Calculated properties

Rb4MgCl6 (R-3c) by r2SCAN+rVV10 -> density 2.89 g/cm³, energy above competing phases 0 meV/atom, cohesive energy 3.48 eV/atom
Na2Li2Sr2CaSi2N6 (P1) by r2SCAN meta-GGA -> density 3.40 g/cm³, energy above competing phases 63 meV/atom, cohesive energy 4.21 eV/atom
SrSn2O3 (Pcca) by r2SCAN+rVV10 -> density 4.59 g/cm³, energy above competing phases 133 meV/atom, cohesive energy 4.87 eV/atom
CsRbBa2Hf2Ta2O12 (Cmcm) by r2SCAN meta-GGA -> density 7.87 g/cm³, energy above competing phases 45 meV/atom, cohesive energy 6.63 eV/atom